DFT results

Within r2SCAN+rVV10, Ti4MoTe4 in I4/m is found to have a bulk elastic modulus of 49 GPa.

CaMnC in P4/nmm was studied in DFT-r2SCAN, where its bulk elastic modulus equals 71 GPa.

Within DFT-r2SCAN, Sc4CoGe8 in Pmm2 is found to have a bulk elastic modulus of 90 GPa.

Sc10In3Te3 in P-62m was studied in r2SCAN+rVV10, where its bulk elastic modulus equals 75 GPa.

RaTi₂O₅ in C2 was studied in DFT-r2SCAN, where its bulk elastic modulus equals 129 GPa.

Within DFT-r2SCAN, Cu₂Al₂SeS₃ in C2 is found to have a bulk elastic modulus of 84 GPa.

Within DFT-r2SCAN, M-yttrium orthoniobate is found to have a bulk elastic modulus of 150 GPa.

Sr₃Zn₂As₄ in C2/m was studied in DFT-r2SCAN, where its bulk elastic modulus equals 51 GPa.